DFT results

crystal  space group  case  functional  remark  result
YAlO3  Imma  neutral Y vacancy, 40-atom cell  DFT (PBE)  -  calculated widest gap in the density of states around EF 4.591 eV; calculated E_LUMO − E_HOMO 0.000 eV
Sn₃SSe₅  -  ultrathin sheet  r2SCAN+SOC  doubtful  IP 6.44 eV